* a-InGaZnO4 (cooling rate 3 K/ps), In atom (with a share of the trapped electrons; neighbours O at 2.06, 2.21, 2.41 and 2.42 Å; nearest metal In at 2.85 Å; 2.13 Å from the defect) at an O vacancy holding one H (charge -1; as H on metal; the missing O was bonded to 2 In, 1 Ga and 1 Zn; nearest metals In at 1.3 Å, In at 2.1 Å, Ga at 2.3 Å, Zn at 2.7 Å and Ga at 3.4 Å): r²SCAN (remark: such values missed their lab check, which had only other elements; a learned potential made the glass; metals trap two of the electrons, and in HSE06 such forms are almost never as stable as charge +1; the sign means little, as η is near 1) quadrupole coupling C_Q of ¹¹⁵In -350 MHz, field-gradient asymmetry η 1